Simulation summary

In the lab, SrAg (orthorhombic, Pnma) shows a density of 5.13 g/cm³ (X-ray diffraction).
Task: estimate the DFT-PBE result for SrAg (space group Cmcm).
Answer: theoretical density 5.03 g/cm³, energy above the convex hull of competing phases -37 meV per atom, crystal binding energy relative to isolated atoms 2.39 eV per atom and density of states at the Fermi energy 0.63 per eV per atom

Task: estimate the PBEsol, Reuss's bound at 300 K result for PaHfTc2 (space group Fm-3m).
Answer: bulk modulus in the Reuss approximation at 300 K calculated with the PBEsol functional 180 GPa